Calculated properties

Ti2Zr2O in P4/mmm, tetragonal, (110) plane strained biaxially by -1.6% | r2SCAN meta-GGA | lattice constant a 4.518 Å | length of lattice vector c 4.016 Å | theoretical density 5.962 g/cm3 | mean NN distance 2.311 Å | shortest Zr–X distance (X in the first shell) 2.259 Å | largest Zr–ligand distance in the first coordination shell 2.259 Å
Hf2TiCrN4 in Cmmm | GGA-PBEsol | N(E) within ~0.4 eV of E_F 0.557 states/eV per atom | spin polarization near the Fermi level 7.22 % | maximum spin magnetic moment on a single atom 1.708 Bohr magnetons